First-principles data

Ti2AuBe2(201) in P4/mbm by r2SCAN => surface energy 2.37 J/m2
PdAuIn2 in P-3m1, (10-10) surface by RPBE => surface energy 0.46 J/m2